DFT results

| compound | space group | system | method | result |
|---|---|---|---|---|
| CoLiO4Pb | #74 | - | PBE+U | magnetic moment 0.00 μB/atom |
| ordered Hg0.5Zn0.5Te | #156 | on the lattice of CdZnTe2 | PBE | lowest optical phonon at the zone centre (negative if imaginary) 23.18 cm⁻¹ |